DFT results

| crystal | space group | case | method | calculated band gap E<sub>g</sub> [eV] | observed |
|---|---|---|---|---|---|
| Pb<sub>2</sub>SiO<sub>6</sub> | No. 15 | - | HSE06 | 1.33 | - |
| CrIn<sub>3</sub>O<sub>6</sub> | No. 206 | - | r2SCAN+U+rVV10 | 2.10 | - |
| Sr2BeO3 | C2/c | - | HSE06 | 5.28 | - |
| Cd2SnGeAs4 | I-4 | - | HSE06 | 0.41 | - |
| HfCaLi<sub>2</sub>F<sub>8</sub> | No. 82 | - | HSE06 | 9.47 | - |
| ordered CuIn<sub>0.5</sub>Al<sub>0.5</sub>SeS | No. 1 | - | r2SCANh | 1.64 | - |
| Mo<sub>2</sub>Nb<sub>3</sub>Ti<sub>4</sub> | No. 2 | - | PBEsol | 0.00 | - |
| Zr<sub>7</sub>MnBa<sub>8</sub>O<sub>24</sub> | No. 221 | - | r2SCAN0 | 4.30 | - |
| SnBeAg<sub>2</sub>S<sub>4</sub> | No. 82 | - | HSE06+D3 | 2.22 | - |
| MgBi<sub>2</sub>Ba<sub>3</sub>O<sub>9</sub> | No. 164 | - | HSE06 | 0.78 | - |
| GaCdPS | No. 160 | - | HSE06 | 2.10 | - |
| Cd<sub>2</sub>HgS<sub>3</sub> | No. 9 | - | r2SCAN | 0.92 | - |
| Ru<sub>2</sub>ThSiC | No. 63 | ISPIN = 1 | r2SCAN | 0.00 | - |
| PbMg7Zn56O64 | Cm | - | HSE06 | 1.85 | - |
| α-CaAlF5 | C2/c | - | r2SCAN | 8.21 | - |
| Sn<sub>4</sub>Na<sub>3</sub>S<sub>8</sub> | No. 12 | - | r2SCAN+rVV10 | 0.00 | - |
| CuPd<sub>6</sub>Te | No. 12 | - | r2SCAN | 0.00 | - |
| Li<sub>4</sub>OCl<sub>2</sub> | No. 139 | - | an optimally tuned hybrid | 8.29 | - |
| Al2CTe | I-42d | - | HSE06 | 1.37 | - |
| Na2ZnSnS4 | I-4 | - | HSE06 | 3.13 | band gap = 3.1 eV (tetragonal) |
| Cu2MgSiSeS3 | Cm | - | DD-r2SCANH with spin-orbit coupling | 3.00 | - |
| CoCs<sub>2</sub>O<sub>3</sub> | No. 64 | - | r2SCAN+U | 1.81 | - |
| MoSnO<sub>2</sub> | No. 12 | - | HSE06+D3 | 0.00 | - |
| lithium tungstate-IV | - | - | HSE06 | 5.26 | Li2WO4 (R-3): optical gap = 3.5 eV (indirect-transition Tauc fit, Kubelka-Munk Tauc plot) |